{"compound": "MnIn2F8", "space_group": "C2/m", "method": "r²SCAN+U", "abs(C_Q) for In [MHz]": 164, "max. NQR freq. (In) [MHz]": 27.1}
{"compound": "La3IrGa3Ge2", "space_group": "P-62m", "method": "r2SCAN", "abs(C_Q) for Ga [MHz]": 41.5, "max. NQR freq. (Ga) [MHz]": 20.9, "principal EFG component V_zz at the Ge site [×10²¹ V/m²]": -15.4, "asymmetry parameter of the electric field gradient at Ge": 0.00, "abs(C_Q) for Ge [MHz]": 72.9, "max. NQR freq. (Ge) [MHz]": 12.2}
{"compound": "BaAsTeO6", "space_group": "P312", "method": "r2SCAN", "abs(C_Q) for O [MHz]": 6.73, "max. NQR freq. (O) [MHz]": 1.86}
{"compound": "CaBiTeO6", "space_group": "P-31c", "method": "r2SCAN", "abs(C_Q) for Bi [MHz]": 201, "max. NQR freq. (Bi) [MHz]": 33.5, "principal EFG component V_zz at the Te site [×10²¹ V/m²]": 3.31, "asymmetry parameter of the electric field gradient at Te": 0.00, "principal EFG component V_zz at the O site [×10²¹ V/m²]": 10.2, "asymmetry parameter of the electric field gradient at O": 0.96}
{"compound": "MnTi(PO4)2", "space_group": "P21/m", "method": "r²SCAN+U", "abs(C_Q) for Ti [MHz]": 33.9, "max. NQR freq. (Ti) [MHz]": 6.88}
{"compound": "Ac3MnRe2N8", "space_group": "P-3m1", "method": "r2SCAN", "abs(C_Q) for Re [MHz]": 945, "max. NQR freq. (Re) [MHz]": 283}
{"compound": "LaNiGa11", "space_group": "C2/m", "method": "r2SCAN", "abs(C_Q) for Ni [MHz]": 5.74, "max. NQR freq. (Ni) [MHz]": 2.99}
{"compound": "ScV2Ni9", "space_group": "P4/mmm", "method": "r2SCAN", "abs(C_Q) for V [MHz]": 0.638, "max. NQR freq. (V) [MHz]": 0.137}